First-principles data

Within rev-vdW-DF2, Ru(Me-amd)(CO)2 adsorbed on Ru(10-15) precovered with 17.7 Si per nm² (1.69 nm² cell, Me-amd: N,N'-dimethylacetamidinate) (remark: the surface itself rearranges; the layer rearranges into a lower form than its reference; the layer is metastable) is found to have a d_min(Ru–Si), adsorbate Ru to surface Si of 2.37 Å, a shortest ruthenium-ruthenium bond from adsorbate to surface of 3.03 Å, a d_min(N–Si), adsorbate N to surface Si of 1.81 Å, a Ru–N bond length in the adsorbate of 2.18 Å, a r_max(C–N), adsorbate-internal bonds of 1.47 Å and a d_C–C of the adsorbed species of 1.51 Å.